rev-vdW-DF2 run on 4H-NbSe2 (P-6m2), Na substituting for Nb (site 1 of 3), 1 in 16 (remark: doubtful: the cells may differ in a second way, such as a distortion that only some of them made, so their differences needn't come from the stated change) finished: D(E) averaged from about 0.4 eV below to about 0.4 eV above EF = 0.659 states/eV per atom
rVV10 run on 6R-tantalum(IV) sulfide, I(S) (site 4 of 4), 1 in 16 finished: D(E) averaged from about 0.4 eV below to about 0.4 eV above EF = 0.590 states/eV per atom
r2SCAN meta-GGA run on AgYMg₄ (Pmma) finished: D(E) averaged from about 0.4 eV below to about 0.4 eV above EF = 0.463 states/eV per atom
HSE06 hybrid DFT run on Fe₁₃Si₃ (Pm3̄m), V(Fe) (q = 0) (site 4 of 4), 32-atom cell finished: D(E) averaged from about 0.4 eV below to about 0.4 eV above EF = 0.350 states/eV per atom, spin polarization around the Fermi energy = -30.24 %, total spin moment per cell = 65.59 μ_B, largest local spin magnetic moment μ_spin = 3.099 μ_B
r2SCAN+SOC run on ordered Ga₀.₅Al₀.₅Sb (C222), Te(Sb), 6.25% Te finished: D(E) averaged from about 0.4 eV below to about 0.4 eV above EF = 0.353 states/eV per atom
r2SCAN+SOC run on Y₅SbBi₄ (Immm), V(Bi) (q = 0) (site 1 of 2), 30-atom cell finished: D(E) averaged from about 0.4 eV below to about 0.4 eV above EF = 0.239 states/eV per atom
OFR2 run on TaZr₃Y₃N₈ (R3̄m) finished: D(E) averaged from about 0.4 eV below to about 0.4 eV above EF = 0.163 states/eV per atom
TM run on PdRuLa₂ (Fm3̄m), V(Ru) (q = 0), 32-atom cell finished: D(E) averaged from about 0.4 eV below to about 0.4 eV above EF = 0.627 states/eV per atom
r2SCAN meta-GGA run on Ni₃YSi₂ (P6₃/mmc) finished: D(E) averaged from about 0.4 eV below to about 0.4 eV above EF = 0.544 states/eV per atom
rev-vdW-DF2 run on Bi₂GaHf₆ (P6̄2m) finished: D(E) averaged from about 0.4 eV below to about 0.4 eV above EF = 0.385 states/eV per atom
MS1 run on ZnHf₄GeC₂ (P6̄m2), Sc(Hf) (site 2 of 2), 1 in 16 finished: D(E) averaged from about 0.4 eV below to about 0.4 eV above EF = 0.422 states/eV per atom
GFN1-xTB (tight binding) run on ordered Ge₃.₅Si₂.₅C (R3m) finished: D(E) averaged from about 0.4 eV below to about 0.4 eV above EF = 0.108 states/eV per atom
vdW-DF2 run on manganese ditelluride (MnTe₂) (Cmcm) finished: D(E) averaged from about 0.4 eV below to about 0.4 eV above EF = 0.357 states/eV per atom, largest local spin magnetic moment μ_spin = 2.977 μ_B [expt.: MnTe2 (pyrite, Pa-3): ordered moment 5 μB (for Mn)]
optB88-vdW run on lanthanum aluminum germanide (LaAlGe) (P6₃/mmc) (remark: doubtful) finished: D(E) averaged from about 0.4 eV below to about 0.4 eV above EF = 0.299 states/eV per atom
DFT (PBEsol) run on CuMgCa (P2₁/c), Li(Mg), 1 in 8 finished: D(E) averaged from about 0.4 eV below to about 0.4 eV above EF = 0.556 states/eV per atom
DFT (PBEsol) run on Au₅Ba₄Ge₃ (Cm), V(Ba) (q = 0) (next to 6 Au, 1 Ba and 6 Ge), 36-atom cell finished: D(E) averaged from about 0.4 eV below to about 0.4 eV above EF = 0.420 states/eV per atom
BEEF-vdW run on Al₃NiPt₂ (P4̄m2), Pd(Pt), 1 in 8 finished: D(E) averaged from about 0.4 eV below to about 0.4 eV above EF = 0.502 states/eV per atom
rev-vdW-DF2 run on GaAg₅Ba₆ (C2/m) finished: D(E) averaged from about 0.4 eV below to about 0.4 eV above EF = 0.760 states/eV per atom
r2SCAN+D3(BJ)-ATM run on SnTi₂ (Cmcm) finished: D(E) averaged from about 0.4 eV below to about 0.4 eV above EF = 1.015 states/eV per atom
HSE06 hybrid DFT run on HfW4O12 (I4/mmm) finished: D(E) averaged from about 0.4 eV below to about 0.4 eV above EF = 0.231 states/eV per atom
DFT (PBEsol) run on La8Pt2Se2TeS3 (C2/m) finished: D(E) averaged from about 0.4 eV below to about 0.4 eV above EF = 0.657 states/eV per atom, excess enthalpy over a mechanical mixture of Imma La₄PtSeS₂ and Imma La₄PtSeTe₂ = 15.24 meV/atom
HSE06 hybrid DFT run on YRu6P4 (P-6m2), neutral P vacancy (9-fold site), 33-atom cell finished: D(E) averaged from about 0.4 eV below to about 0.4 eV above EF = 0.462 states/eV per atom
OFR2 run on AuMgSb (I4̄m2), under -2% of biaxial strain in the (001) plane finished: D(E) averaged from about 0.4 eV below to about 0.4 eV above EF = 0.157 states/eV per atom
N12-SX run on NiAs-type titanium monoselenide (P6₃/mmc), W(Ti), 1 in 18 finished: D(E) averaged from about 0.4 eV below to about 0.4 eV above EF = 0.434 states/eV per atom